Relaxed structures from a DFT study of Ta on Si's site at the Frank partial of vacancy type in Si (Fd-3m)

They can include metastable forms and reference structures, such as a clean host or a free molecule. Learned potentials proposed many of the starting structures, and made any amorphous part.

The defect in the dipole's cell (Si615Ta, net moment 1 μB), relaxed in r2SCAN:
616
Lattice="21.269 -20.057 -2.2998 19.0102 20.057 1.6686 0 0 15.3992" pbc="T T T"
Si 34.03 -6.05 -0.579
Si 34.036 -3.653 -0.601
Si 36.272 -2.792 -0.611
Si 31.854 -7.057 -0.544
Si 29.618 -3.224 -0.539
Si 22.987 -13.386 -0.359
Si 23.019 -11.035 -0.364
Si 29.709 -10.6 -0.443
Si 25.249 -10.165 -0.391
Si 25.284 -7.808 -0.391
Si 20.736 -7.296 -0.357
Si 27.475 -6.813 -0.421
Si 20.736 -4.988 -0.354
Si 27.511 -4.443 -0.401
Si 16.358 -4.163 -0.351
Si 22.935 -4.212 -0.361
Si 18.639 -1.133 -0.393
Si 18.425 -17.28 -0.332
Si 20.7 -16.525 -0.342
Si 20.729 -14.175 -0.338
Si 16.175 -13.324 -0.297
Si 16.193 -10.96 -0.292
Si 18.475 -10.341 -0.327
Si 18.497 -8.022 -0.337
Si 14.025 -6.875 -0.295
Si 14.049 -4.54 -0.333
Si 22.778 -1.929 -0.308
Si 11.759 -9.71 -0.194
Si 11.734 -7.321 -0.164
Si 24.887 -1.112 -0.248
Si 24.909 1.158 -0.187
Si 7.358 -6.047 -0.083
Si 7.394 -3.63 -0.041
Si 9.666 -2.883 -0.047
Si 2.814 -0.376 0.047
Si 27.195 1.356 -0.011
Si 7.318 0.44 0.135
Si 9.558 -0.346 0.247
Si 32.985 -0.443 1.239
Si 30.758 0.33 1.167
Si 32.917 -2.882 1.336
Si 13.208 -1.363 1.268
Si 39.698 -0.379 1.315
Si 37.45 0.392 1.299
Si 30.727 -6.355 1.403
Si 30.756 -3.94 1.377
Si 15.488 -1.138 1.419
Si 30.609 2.891 1.393
Si 32.875 3.65 1.376
Si 32.911 6.072 1.414
Si 26.363 -13.26 1.541
Si 26.39 -10.885 1.53
Si 28.574 -9.892 1.493
Si 28.612 -7.506 1.491
Si 24.122 -7.138 1.541
Si 26.314 -3.859 1.534
Si 15.478 1.128 1.5
Si 28.546 7.368 1.499
Si 28.519 9.754 1.524
Si 21.852 -17.287 1.582
Si 24.112 -16.49 1.573
Si 17.309 -14.126 1.62
Si 24.132 -14.128 1.564
Si 19.586 -13.424 1.594
Si 19.617 -11.085 1.593
Si 21.871 -10.316 1.567
Si 15.106 -10.093 1.641
Si 21.895 -7.983 1.564
Si 15.108 -7.748 1.626
Si 17.398 -7.24 1.591
Si 17.425 -4.942 1.578
Si 24.125 -4.809 1.555
Si 19.643 -4.224 1.572
Si 12.977 -3.648 1.591
Si 19.624 -1.918 1.554
Si 21.765 -1.147 1.608
Si 21.745 1.154 1.645
Si 17.593 1.946 1.559
Si 23.944 4.187 1.635
Si 26.243 4.574 1.605
Si 19.561 5.003 1.649
Si 26.26 6.911 1.593
Si 21.78 8.044 1.638
Si 21.795 10.364 1.641
Si 24.073 10.999 1.606
Si 24.09 13.357 1.621
Si 12.832 -10.643 1.714
Si 26.09 -1.564 1.685
Si 23.892 1.913 1.725
Si 17.366 4.221 1.665
Si 12.78 4.413 1.736
Si 19.545 7.311 1.663
Si 14.991 7.801 1.711
Si 15.019 10.162 1.717
Si 17.246 11.041 1.685
Si 17.275 13.394 1.687
Si 19.53 14.19 1.663
Si 19.558 16.54 1.673
Si 21.832 17.298 1.662
Si 8.416 -6.987 1.826
Si 10.662 -6.362 1.786
Si 10.671 -3.944 1.835
Si 12.802 6.792 1.754
Si 10.561 10.594 1.774
Si 3.973 -3.542 1.911
Si 6.247 -2.798 1.901
Si 3.99 2.802 1.948
Si 10.698 3.143 1.933
Si 6.228 3.66 1.938
Si 6.235 6.053 1.913
Si 8.415 7.052 1.88
Si 6.196 -0.386 2.033
Si 27.714 0.136 2.003
Si 3.954 0.409 1.985
Si 10.589 0.677 2.23
Si 29.711 -0.687 3.013
Si 12.645 -0.109 3.137
Si 36.281 -2.793 3.244
Si 36.318 -0.398 3.219
Si 34.086 0.398 3.181
Si 31.867 -7.076 3.32
Si 34.037 -6.057 3.276
Si 34.051 -3.662 3.261
Si 29.591 -3.158 3.268
Si 34.02 2.814 3.285
Si 36.29 3.566 3.271
Si 29.616 3.977 3.349
Si 29.713 -10.607 3.41
Si 27.475 -6.801 3.422
Si 27.507 -4.423 3.436
Si 16.474 -1.899 3.372
Si 14.281 1.584 3.435
Si 29.619 6.398 3.394
Si 31.862 7.024 3.354
Si 18.428 -17.28 3.522
Si 20.702 -16.526 3.51
Si 20.729 -14.175 3.516
Si 22.987 -13.386 3.494
Si 23.02 -11.034 3.488
Si 18.474 -10.342 3.523
Si 25.25 -10.163 3.459
Si 18.495 -8.023 3.514
Si 25.284 -7.804 3.458
Si 20.734 -7.298 3.493
Si 20.732 -4.991 3.495
Si 14.043 -4.543 3.519
Si 16.349 -4.168 3.503
Si 22.931 -4.214 3.486
Si 22.763 -1.933 3.54
Si 18.617 -1.135 3.473
Si 18.561 1.165 3.507
Si 27.309 3.69 3.536
Si 25.164 7.798 3.511
Si 25.166 10.139 3.516
Si 27.443 10.683 3.463
Si 16.174 -13.324 3.553
Si 16.192 -10.961 3.559
Si 14.021 -6.878 3.557
Si 24.87 -1.11 3.596
Si 20.699 1.939 3.552
Si 13.984 3.862 3.634
Si 20.65 4.244 3.57
Si 16.169 4.811 3.603
Si 22.862 4.97 3.554
Si 16.16 7.14 3.626
Si 22.881 7.269 3.557
Si 18.383 7.992 3.596
Si 18.398 10.326 3.603
Si 13.878 10.882 3.648
Si 20.65 11.102 3.573
Si 13.903 13.26 3.642
Si 20.677 13.442 3.582
Si 16.13 14.135 3.616
Si 22.952 14.155 3.554
Si 16.15 16.498 3.613
Si 18.407 17.301 3.602
Si 11.757 -9.71 3.656
Si 11.731 -7.322 3.687
Si 24.848 1.157 3.693
Si 11.666 7.487 3.692
Si 11.7 9.877 3.692
Si 7.358 -6.046 3.767
Si 7.395 -3.629 3.809
Si 9.668 -2.883 3.803
Si 27.122 1.397 3.847
Si 9.558 6.319 3.803
Si 2.813 -0.377 3.901
Si 0.561 0.393 3.882
Si 7.366 2.876 3.866
Si 9.55 3.889 3.852
Si 7.319 0.44 3.982
Si 9.559 -0.347 4.094
Si 30.717 0.354 4.987
Si 13.205 -1.361 5.123
Si 32.952 -0.434 5.073
Si 30.718 -6.327 5.237
Si 30.731 -3.897 5.199
Si 32.907 -2.872 5.177
Si 39.69 -0.379 5.172
Si 37.438 0.392 5.161
Si 30.604 2.902 5.238
Si 32.874 3.65 5.225
Si 28.574 -9.886 5.339
Si 28.612 -7.498 5.333
Si 15.485 -1.138 5.281
Si 32.91 6.071 5.263
Si 28.546 7.36 5.339
Si 21.853 -17.287 5.433
Si 24.113 -16.489 5.424
Si 24.134 -14.126 5.415
Si 19.58 -13.427 5.446
Si 26.364 -13.258 5.391
Si 19.613 -11.087 5.444
Si 26.391 -10.882 5.379
Si 21.868 -10.318 5.417
Si 21.892 -7.985 5.414
Si 17.396 -7.242 5.442
Si 24.119 -7.138 5.389
Si 17.424 -4.943 5.43
Si 24.123 -4.81 5.402
Si 19.642 -4.225 5.423
Si 26.31 -3.858 5.379
Si 12.976 -3.649 5.443
Si 19.631 -1.919 5.41
Si 15.48 1.127 5.378
Si 26.225 4.623 5.428
Si 26.249 6.946 5.426
Si 28.52 9.748 5.37
Si 24.07 11.003 5.447
Si 17.299 -14.131 5.473
Si 15.102 -10.096 5.491
Si 15.106 -7.751 5.477
Si 26.061 -1.568 5.53
Si 21.775 -1.144 5.469
Si 21.682 1.157 5.496
Si 17.595 1.945 5.457
Si 17.361 4.22 5.519
Si 23.93 4.202 5.479
Si 19.554 5.003 5.501
Si 19.544 7.311 5.516
Si 21.779 8.044 5.489
Si 21.794 10.363 5.491
Si 17.246 11.041 5.535
Si 17.274 13.394 5.538
Si 24.089 13.36 5.467
Si 19.529 14.189 5.514
Si 19.557 16.54 5.525
Si 21.831 17.297 5.514
Si 12.829 -10.646 5.563
Si 10.661 -6.365 5.638
Si 23.808 1.933 5.571
Si 12.781 4.414 5.586
Si 12.801 6.793 5.605
Si 14.991 7.801 5.561
Si 15.019 10.162 5.567
Si 10.567 10.582 5.632
Si 8.415 -6.991 5.675
Si 10.671 -3.945 5.686
Si 8.417 7.048 5.731
Si 3.974 -3.545 5.762
Si 6.248 -2.798 5.751
Si 27.678 0.131 5.802
Si 3.958 0.409 5.835
Si 3.99 2.801 5.798
Si 10.697 3.143 5.783
Si 6.228 3.659 5.788
Si 6.236 6.052 5.763
Si 6.199 -0.386 5.882
Si 10.58 0.677 6.078
Si 29.659 -0.676 6.838
Si 12.629 -0.113 6.988
Si 34.029 0.391 7.04
Si 34.027 -6.05 7.126
Si 34.031 -3.655 7.11
Si 29.578 -3.143 7.11
Si 36.266 -2.792 7.095
Si 36.281 -0.398 7.074
Si 34.013 2.807 7.132
Si 36.284 3.561 7.12
Si 31.847 -7.044 7.17
Si 16.486 -1.897 7.228
Si 29.602 3.973 7.197
Si 29.612 6.395 7.243
Si 31.854 7.021 7.202
Si 22.987 -13.385 7.343
Si 23.02 -11.033 7.338
Si 29.71 -10.6 7.259
Si 25.249 -10.161 7.308
Si 25.285 -7.802 7.306
Si 20.733 -7.298 7.344
Si 27.475 -6.804 7.266
Si 20.734 -4.991 7.346
Si 27.51 -4.427 7.276
Si 22.934 -4.212 7.336
Si 18.633 -1.133 7.334
Si 14.255 1.584 7.29
Si 27.282 3.755 7.342
Si 25.149 7.823 7.346
Si 27.441 10.677 7.312
Si 18.423 -17.281 7.372
Si 20.699 -16.526 7.361
Si 20.729 -14.175 7.364
Si 16.156 -13.334 7.406
Si 16.184 -10.971 7.409
Si 18.468 -10.346 7.374
Si 18.492 -8.027 7.365
Si 14.02 -6.88 7.407
Si 14.046 -4.544 7.371
Si 16.354 -4.166 7.356
Si 22.78 -1.93 7.403
Si 18.618 1.168 7.394
Si 20.644 4.239 7.421
Si 22.848 4.966 7.405
Si 22.876 7.266 7.411
Si 18.384 7.995 7.448
Si 25.159 10.155 7.361
Si 20.651 11.103 7.424
Si 20.678 13.442 7.432
Si 22.955 14.15 7.405
Si 11.753 -9.718 7.506
Si 11.73 -7.326 7.538
Si 24.886 -1.097 7.465
Si 24.753 1.173 7.529
Si 27.006 1.485 7.537
Si 20.773 1.936 7.47
Si 13.983 3.865 7.486
Si 16.17 4.816 7.458
Si 16.16 7.144 7.478
Si 11.666 7.486 7.547
Si 18.399 10.327 7.454
Si 13.879 10.88 7.502
Si 13.904 13.258 7.499
Si 16.13 14.134 7.47
Si 16.15 16.498 7.47
Si 18.407 17.3 7.456
Si 7.358 -6.048 7.616
Si 11.701 9.876 7.552
Si 7.394 -3.631 7.658
Si 9.666 -2.883 7.653
Si 2.816 -0.378 7.749
Si 0.566 0.393 7.73
Si 7.366 2.875 7.716
Si 9.55 3.888 7.703
Si 9.559 6.318 7.655
Si 7.318 0.439 7.833
Si 9.556 -0.347 7.945
Si 32.884 -0.448 8.939
Si 30.604 0.321 8.876
Si 32.887 -2.878 9.037
Si 13.199 -1.364 8.97
Si 39.69 -0.38 9.014
Si 37.437 0.391 8.999
Si 30.7 -6.301 9.098
Si 30.693 -3.857 9.073
Si 15.479 -1.137 9.127
Si 30.586 2.855 9.073
Si 32.857 3.637 9.064
Si 32.885 6.053 9.112
Si 26.364 -13.258 9.239
Si 26.391 -10.882 9.228
Si 28.573 -9.882 9.189
Si 28.605 -7.493 9.185
Si 24.126 -7.129 9.238
Si 24.138 -4.796 9.248
Si 26.33 -3.847 9.218
Si 15.465 1.128 9.221
Si 26.174 4.689 9.219
Si 28.528 7.353 9.185
Si 28.516 9.744 9.223
Si 21.853 -17.287 9.281
Si 24.113 -16.489 9.272
Si 17.301 -14.13 9.319
Si 24.134 -14.127 9.264
Si 19.581 -13.424 9.293
Si 19.615 -11.084 9.293
Si 21.871 -10.313 9.267
Si 15.077 -10.125 9.341
Si 21.9 -7.978 9.263
Si 15.094 -7.77 9.327
Si 17.389 -7.25 9.292
Si 17.429 -4.947 9.281
Si 19.652 -4.22 9.277
Si 12.974 -3.65 9.292
Si 19.655 -1.911 9.268
Si 26.182 -1.539 9.35
Si 21.803 -1.132 9.334
Si 17.577 1.947 9.299
Si 23.912 4.17 9.322
Si 26.228 6.996 9.265
Si 21.78 8.047 9.342
Si 21.794 10.365 9.343
Si 24.073 10.996 9.306
Si 24.091 13.355 9.322
Si 12.793 -10.691 9.413
Si 21.849 1.171 9.409
Si 17.367 4.225 9.372
Si 12.78 4.413 9.437
Si 19.564 5.005 9.358
Si 19.546 7.312 9.368
Si 14.992 7.802 9.413
Si 15.021 10.163 9.42
Si 17.248 11.041 9.386
Si 17.276 13.394 9.389
Si 19.531 14.189 9.364
Si 19.56 16.539 9.375
Si 21.833 17.296 9.364
Si 8.414 -6.99 9.525
Si 10.66 -6.366 9.487
Si 10.669 -3.946 9.536
Si 12.803 6.79 9.456
Si 10.558 10.602 9.481
Si 3.975 -3.545 9.613
Si 6.248 -2.799 9.601
Si 27.509 0.44 9.576
Si 24.036 1.901 9.58
Si 3.991 2.801 9.648
Si 10.697 3.142 9.634
Si 6.229 3.66 9.638
Si 6.236 6.053 9.612
Si 8.416 7.052 9.58
Si 6.198 -0.386 9.732
Si 3.958 0.409 9.684
Si 10.579 0.677 9.928
Si 29.535 -0.612 10.821
Si 12.627 -0.114 10.838
Si 36.268 -2.793 10.941
Si 36.29 -0.399 10.909
Si 34.044 0.396 10.859
Si 31.852 -7.055 11.007
Si 34.027 -6.048 10.976
Si 34.031 -3.651 10.961
Si 29.505 -3.123 10.999
Si 34.003 2.808 10.971
Si 36.278 3.563 10.971
Si 29.563 3.844 11.038
Si 29.71 -10.6 11.107
Si 27.461 -6.811 11.119
Si 27.476 -4.44 11.142
Si 16.478 -1.899 11.071
Si 14.253 1.583 11.14
Si 27.056 3.73 11.141
Si 29.505 6.324 11.107
Si 31.784 6.949 11.052
Si 18.423 -17.281 11.218
Si 20.699 -16.526 11.208
Si 20.728 -14.177 11.212
Si 22.986 -13.388 11.191
Si 16.158 -13.333 11.248
Si 23.018 -11.037 11.186
Si 18.475 -10.336 11.221
Si 25.246 -10.167 11.157
Si 18.508 -8.011 11.212
Si 25.277 -7.811 11.157
Si 20.753 -7.271 11.191
Si 20.775 -4.953 11.193
Si 14.044 -4.546 11.217
Si 16.352 -4.168 11.202
Si 22.985 -4.15 11.186
Si 22.912 -1.846 11.237
Si 18.622 -1.135 11.172
Si 18.599 1.165 11.222
Si 25.16 7.801 11.229
Si 25.163 10.141 11.226
Si 27.44 10.679 11.162
Si 16.187 -10.965 11.257
Si 14.019 -6.882 11.255
Si 25.044 -0.978 11.303
Si 20.75 1.933 11.282
Si 13.983 3.864 11.336
Si 20.664 4.24 11.276
Si 16.17 4.816 11.307
Si 22.877 4.968 11.262
Si 16.16 7.143 11.328
Si 22.88 7.266 11.263
Si 18.384 7.995 11.299
Si 18.4 10.328 11.305
Si 20.652 11.103 11.276
Si 13.901 13.264 11.346
Si 20.679 13.442 11.283
Si 16.129 14.136 11.317
Si 22.955 14.15 11.257
Si 16.147 16.499 11.315
Si 18.405 17.3 11.303
Si 11.752 -9.72 11.354
Si 11.729 -7.328 11.385
Si 25.514 1.295 11.383
Si 11.665 7.488 11.392
Si 11.699 9.879 11.393
Si 13.877 10.885 11.35
Si 7.358 -6.048 11.467
Si 7.394 -3.631 11.509
Si 9.666 -2.884 11.503
Si 9.558 6.32 11.503
Si 2.815 -0.377 11.597
Si 0.564 0.393 11.576
Ta 28.214 1.553 11.639
Si 7.366 2.876 11.566
Si 9.55 3.89 11.552
Si 7.317 0.44 11.683
Si 9.555 -0.348 11.794
Si 13.199 -1.366 12.819
Si 32.946 -0.406 12.777
Si 30.67 0.302 12.788
Si 37.439 0.391 12.842
Si 30.711 -6.322 12.93
Si 30.713 -3.891 12.894
Si 32.887 -2.854 12.879
Si 39.691 -0.379 12.86
Si 32.854 3.627 12.915
Si 28.572 -9.883 13.037
Si 28.606 -7.493 13.033
Si 15.478 -1.139 12.973
Si 30.561 2.901 12.99
Si 32.883 6.052 12.96
Si 21.852 -17.287 13.13
Si 24.113 -16.489 13.122
Si 24.134 -14.127 13.113
Si 19.58 -13.426 13.14
Si 26.364 -13.258 13.089
Si 19.612 -11.087 13.141
Si 26.391 -10.882 13.077
Si 21.867 -10.319 13.114
Si 21.892 -7.987 13.113
Si 17.404 -7.235 13.139
Si 24.116 -7.147 13.09
Si 17.438 -4.936 13.125
Si 24.123 -4.823 13.109
Si 19.661 -4.215 13.117
Si 26.303 -3.89 13.1
Si 12.975 -3.652 13.141
Si 19.666 -1.908 13.092
Si 21.818 -1.137 13.142
Si 15.467 1.126 13.068
Si 17.58 1.946 13.138
Si 28.527 7.357 13.058
Si 28.514 9.747 13.069
Si 17.3 -14.13 13.166
Si 15.107 -10.092 13.19
Si 15.113 -7.746 13.174
Si 21.883 1.162 13.156
Si 24.081 1.892 13.174
Si 17.369 4.223 13.218
Si 23.94 4.172 13.187
Si 26.223 4.613 13.175
Si 19.567 5.005 13.203
Si 26.242 6.94 13.157
Si 19.547 7.312 13.217
Si 21.783 8.045 13.193
Si 21.796 10.364 13.194
Si 17.246 11.042 13.235
Si 24.074 10.995 13.161
Si 17.275 13.395 13.237
Si 24.091 13.354 13.173
Si 19.53 14.19 13.213
Si 19.558 16.54 13.223
Si 21.832 17.297 13.213
Si 12.833 -10.644 13.262
Si 10.66 -6.367 13.336
Si 26.122 -1.606 13.262
Si 12.779 4.416 13.285
Si 12.801 6.794 13.303
Si 14.99 7.804 13.261
Si 15.019 10.164 13.267
Si 10.56 10.596 13.323
Si 8.414 -6.991 13.375
Si 10.669 -3.947 13.385
Si 8.416 7.053 13.43
Si 3.974 -3.543 13.461
Si 6.248 -2.798 13.451
Si 3.958 0.409 13.534
Si 3.991 2.802 13.497
Si 10.696 3.143 13.483
Si 6.228 3.66 13.487
Si 6.236 6.054 13.462
Si 6.198 -0.386 13.583
Si 27.824 -0.017 13.59
Si 10.578 0.677 13.777
Si 29.749 -0.801 14.679
Si 12.626 -0.116 14.685
Si 34.077 0.394 14.727
Si 36.313 -0.399 14.763
Si 34.008 2.806 14.833
Si 36.281 3.564 14.816
Si 16.49 -1.894 14.912
Si 29.601 4 14.93
Si 31.859 7.023 14.905
Si 18.64 1.167 15.04
Si 14.249 1.583 14.983
Si 29.613 6.414 14.957
Si 27.441 10.678 15.013
Si 20.803 1.934 15.073
Si 27.305 3.664 15.083
Si 20.661 4.237 15.121
Si 22.869 4.959 15.111
Si 22.883 7.26 15.111
Si 25.162 7.793 15.087
Si 18.383 7.996 15.146
Si 25.165 10.135 15.077
Si 20.65 11.105 15.124
Si 20.678 13.443 15.132
Si 22.954 14.152 15.106
Si 13.982 3.865 15.183
Si 16.17 4.817 15.153
Si 16.159 7.144 15.176
Si 11.665 7.488 15.242
Si 11.698 9.878 15.241
Si 18.399 10.329 15.153
Si 13.877 10.882 15.199
Si 13.902 13.26 15.193
Si 16.129 14.135 15.166
Si 16.148 16.499 15.163
Si 18.406 17.301 15.151
Si 0.563 0.394 15.425
Si 7.366 2.876 15.415
Si 9.55 3.889 15.402
Si 9.558 6.32 15.353
